DFT results

orthorhombic SnTi3
functional: r2SCAN
rigidity modulus: 50 GPa
E-modulus: 131 GPa

S3Sr2Zn (Pnma), (111)-oriented surface
functional: r2SCAN
specific surface energy: 0.65 J/m²

Co2Mn3O8 (Pmn21)
functional: r²SCAN+U, with PBEsol+U's ε∞
static k value: 14.9

Cu2MgGeSe4 (Pmn21)
functional: r2SCAN
remark: without LO-TO splitting
highest optical phonon frequency at Γ: 292 cm-1

O4TiW (I41/amd)
functional: r²SCAN+U
crystallographic density D_x: 8.43 g/cm³
energy relative to competing phases: 127 meV per atom

CaGeN (C2/m), temperature: 300
functional: r2SCAN
four-phonon scattering fraction for heat-carrying modes at 300 K from the Boltzmann transport equation with r2SCAN: 8.2 %
phonon MFP at 50% of cumulative κ_L at 300 K from the Boltzmann transport equation with r2SCAN: 23.5 nm

BaGa3Rh2 (Cmcm), (110)-oriented surface
functional: r2SCAN
specific surface energy: 0.94 J/m²

BCCoY (P4/nmm)
functional: r2SCAN
maximum magnetic moment on an individual atom: 1.32 Bohr magnetons
μ_0M: 0.00 T
spin polarization ratio at the Fermi energy (absolute value): 0.00 %
energy advantage of parallel spin alignment over the best alternative arrangement: -16 meV per magnetic atom

Al4La2O9 (Pbam)
functional: r2SCAN
bulk modulus: 136 GPa

C2NTi3 (Immm)
functional: isotropic Eliashberg theory in r²SCAN
r2SCAN superconducting transition temperature from isotropic Eliashberg theory: 0.5 K

NiTa2O6 (P42/mnm)
functional: r²SCAN+U
net spin moment: 0.00 μB per atom

AlCuS4Zn2 (I-4)
functional: r2SCAN
rigidity modulus: 37 GPa
E-modulus: 96 GPa

Ag2BeSnS4 (I-4)
functional: DD-RSH-CAM with spin-orbit coupling
calculated DD-RSH-CAM minimum direct gap minus fundamental gap: 0.00 eV

Be2Co3Tm (P6/mmm)
functional: r2SCAN
remark: 4f moments left out
maximum magnetic moment on an individual atom: 1.49 Bohr magnetons
μ_0M: 0.56 T
spin polarization ratio at the Fermi energy (absolute value): 22 %
energy advantage of parallel spin alignment over the best alternative arrangement: 30 meV per magnetic atom

Ag2CdGeTe4 (I-4)
functional: Boltzmann equation in the hybrid HSE06
relative coherence contribution to the lattice thermal conductivity at 300 K (BTE, HSE06): 7.00 %
highest-to-lowest directional ratio of lattice thermal conductivity κ_l at 300 K obtained by solving the BTE with HSE06: 1.05
lowest directional lattice thermal conductivity at 300 K from the Boltzmann transport equation with HSE06: 1.24 W/(m K)
average fractional linewidth Γ/ω at T = 300 K from the HSE06 phonon BTE: 4.60 %
HSE06 lattice thermal conductivity κ_lat at 300 K, averaged over x, y and z: 1.3 W/(m K)

O4SbTa (Pnna)
functional: r2SCAN
ΔE_f: -2.42 eV/atom